Simulation summary

Crystal  Symmetry  Case  Functional  Remark  Work function [eV]
intermetallic Ag7In6(10-11) surface  R-3m  slab thickness = 4.8 Å  r²SCAN  -  4.17
LaPtRhGe2  P4/nmm  (100) surface, 6.4 Å film  HSE  -  3.97
intermetallic PdNiSn  -  (010)-oriented film, roughly 9 angstroms thick, using the ordered phase's crystallographic axes, outermost palladium atoms replaced by silver  vdW-DF-cx  -  4.28
tantalum manganese boride TaMn2B4  Immm  (010) surface plane, slab thickness = 7.8 Å  r²SCAN  doubtful  4.92
niobium molybdenum nitride NbMoN  P4/nmm  (100) surface plane, slab thickness = 6.1 Å  r²SCAN  -  3.63
C1 La6 Sb2(111) surface  Fm-3m  slab thickness = 11.5 Å  r2SCAN+D3(BJ)  -  2.82
Y4ScSe4  I4/m  (110) surface, 12.3 Å film  HSE  -  2.96
SrSc4Zn5  -  (110) film, about 7 Å thick (on the ordered crystal's own axes)  vdW-DF3-opt1  -  3.71
ordered Ba1.5Sr1.5Mg(100) surface  Immm  slab thickness = 8.9 Å  HISS  -  2.51
intermetallic ScVFe2(110) surface  P4/mmm  slab thickness = 6.2 Å  GGA-PBEsol  doubtful  4.12
platinum germanide Pt8Ge  I4/mmm  (001) surface plane, slab thickness = 5.9 Å  r²SCAN  -  5.64
Co3PtPd  R3m  (11-20) surface, 5.3 Å film  DFT-LDA  -  4.83
intermetallic Pd8AgGa2(110) surface  C2/m  slab thickness = 11.4 Å  GGA-PBEsol  -  4.71
intermetallic CaScAu4(110) surface  P4/mmm  slab thickness = 10.1 Å  GGA-PBEsol  -  3.72
intermetallic SrScHfPt2(100) surface  I-4m2  slab thickness = 6.8 Å  mBEEF  -  3.54
Sc2AgGa2  C2/m  (010) surface, 6.3 Å film  rMS-RPBEl  -  3.86